HSE06+D3(BJ)//r2SCAN+rVV10 gives Mg6 cluster adsorbed on the clean (1̄11) surface of monoclinic HfO₂ (no reaction with the surface) (remark: the same calculation in r2SCAN+rVV10 missed its lab check; a larger cell may hold a lower, longer shape) an energy change on going from the flat-lying to the heaped or upright form of 0.08 eV.

rev-vdW-DF2 gives the band of the symmetric C-H stretch of CH3 bonded to O (one mode per cell) at the reacting site after the step O-H* + SiMe3(OMe) → O-SiMe2(OMe)* + CH4 on α-cristobalite SiO₂(101) surface with 4.9 single silanol groups per nm² (A_cell = 1.6 nm²) (remark: such values missed their lab check in r2SCAN+rVV10; the product may have lower forms) a harmonic wavenumber of 2929 cm^-1.